First-principles data

## AgHg2GaTe4 (I-42m), (102) surface
r2SCAN+rVV10 results
surface energy: 0.34 J/m2

## (10-10) 8H-silicon carbide surface (P63mc)
r2SCAN meta-GGA results
surface energy: 3.79 J/m2
lab value: SiC (hexagonal, P63mc): mean surface energy = 3 J/m²

## (132) orthorhombic Hg2MgTe3 surface (Imm2)
r2SCAN+rVV10 results
surface energy: 0.32 J/m2

## (001) monoclinic V2Nb2C3 surface (C2/m)
r2SCAN meta-GGA results
surface energy: 2.38 J/m2

## (001) tetragonal MnCd3Te4 surface (I-42m)
r2SCAN meta-GGA results
surface energy: 0.36 J/m2

## (101) tetragonal Ir2Zr2Ca surface (I4/mmm)
r2SCAN meta-GGA results
surface energy: 1.52 J/m2

## (331) cubic CdIrY4 surface (F-43m)
r2SCAN meta-GGA results
surface energy: 1.18 J/m2

## LuCu4In (F-43m), (110) surface
r2SCAN meta-GGA results
surface energy: 1.63 J/m2

## (130) orthorhombic Sn2PdCa surface (Cmcm)
r2SCAN meta-GGA results
surface energy: 0.65 J/m2

## (11-28) hexagonal BiSc2Se surface (P63/mmc)
r2SCAN meta-GGA results
surface energy: 0.81 J/m2

## (11-22) hexagonal Pb3CuCa5 surface (P63/mcm)
r2SCAN meta-GGA results
surface energy: 0.61 J/m2

## (0001) rhombohedral In3Se2 surface (R-3m)
r2SCAN+rVV10 results
surface energy: 0.16 J/m2